Simulation summary

| Crystal | Case | Functional | Remark | Result |
|---|---|---|---|---|
| amorphous Ga-Zn oxide (Ga:Zn = 5:1) | Ga atom (bonded to 4 O; 2.93 Å from the defect) at an O vacancy holding one H (charge +1; as H on metal; the missing O was bonded to 2 Ga and 1 Zn; nearest metals Ga at 1.8 Å, Ga at 2.2 Å, Zn at 2.4 Å, Ga at 2.9 Å and Ga at 3.1 Å) | r²SCAN | such values missed their lab check; a learned potential made the glass | ⁷¹Ga quadrupolar coupling constant C_Q 14.3 MHz; ηQ 0.34 |
| amorphous Ga-Zn oxide (Ga:Zn = 2:1) | Ga atom (bonded to 4 O at 1.81 to 1.87 Å) (the highest in coupling of 3 such), defect-free, quenched sample 5 | LAK on r²SCAN geometries | such values missed their lab check; a learned potential made the glass | ⁷¹Ga quadrupolar coupling constant C_Q 16.6 MHz |
| a-InGaO (In:Ga = 1:5) | Ga atom (bonded to 4 O; 2.64 Å from the defect) at an O vacancy holding one H (charge -1; as H on metal; the missing O was bonded to 3 Ga; nearest metals Ga at 1.8 Å, Ga at 1.8 Å, Ga at 2.0 Å, Ga at 3.3 Å and Ga at 3.6 Å) | r²SCAN | such values missed their lab check; a learned potential made the glass; metals trap two of the electrons, and in HSE06 such forms are almost never as stable as charge +1 | ⁷¹Ga quadrupolar coupling constant C_Q 11.6 MHz; ηQ 0.20 |
| a-InGaO (In:Ga = 1:2) | Ga atom (bonded to 4 O; 3.36 Å from the defect) at interstitial H (charge -1; as a hydroxyl; nearest metals Ga at 2.4 Å, In at 2.8 Å, Ga at 2.9 Å, Ga at 3.1 Å and Ga at 3.4 Å) | r²SCAN | such values missed their lab check; a learned potential made the glass; metals trap two of the electrons, and in HSE06 such forms are almost never as stable as charge +1 | ⁷¹Ga quadrupolar coupling constant C_Q -14.8 MHz; ηQ 0.33 |
| amorphous InGaZnO_x (In/Ga/Zn molar ratio 1/2/1) | Ga atom (bonded to 5 O at 1.83 to 2.04 Å), non-defective cell, melt-quench realization 5 | LAK on r²SCAN geometries | such values missed their lab check; a learned potential made the glass; the sign means little, as η is near 1 | ⁷¹Ga quadrupolar coupling constant C_Q -9.7 MHz |
| amorphous InGaZnO_x (In/Ga/Zn molar ratio 1/4/1) | Ga atom (bonded to 5 O; 2.89 Å from the defect) at interstitial H (charge +1; as a hydroxyl; nearest metals Zn at 2.4 Å, Ga at 2.6 Å, In at 2.7 Å, Ga at 2.9 Å and Ga at 3.3 Å) | LAK on r²SCAN geometries | such values missed their lab check; a learned potential made the glass | ⁷¹Ga quadrupolar coupling constant C_Q 16.5 MHz |
| amorphous In-Ga-Zn oxide (In:Ga:Zn = 2:3:1) | Ga atom (bonded to 5 O at 1.84 to 2.13 Å), defect-free, quenched sample 6 | r²SCAN with semicore states | such values missed their lab check; a learned potential made the glass | ⁷¹Ga quadrupolar coupling constant C_Q 10.2 MHz |
| am-Ga2O3 | Ga atom (bonded to 4 O at 1.83 to 1.92 Å), non-defective cell, melt-quench realization 7 | r²SCAN with semicore states | such values missed their lab check; a learned potential made the glass | ⁷¹Ga quadrupolar coupling constant C_Q 30.9 MHz |
| amorphous InGaZnO4 (cooled at 270 K/ps) | Ga atom (bonded to 4 O; to 5 O without the defect; 3.56 Å from the defect) at interstitial H (charge +1; as a hydroxyl; nearest metals Ga at 2.4 Å, Zn at 2.5 Å, Ga at 3.2 Å, Ga at 3.3 Å and In at 3.4 Å) | r²SCAN | such values missed their lab check; a learned potential made the glass | ⁷¹Ga quadrupolar coupling constant C_Q 20.9 MHz; ηQ 0.74 |
| amorphous In-Ga-Zn oxide (In:Ga:Zn = 3:2:1) | Ga atom (bonded to 4 O at 1.80 to 1.90 Å), defect-free, quenched sample 7 | r²SCAN with semicore states | such values missed their lab check; a learned potential made the glass | ⁷¹Ga quadrupolar coupling constant C_Q 20.0 MHz |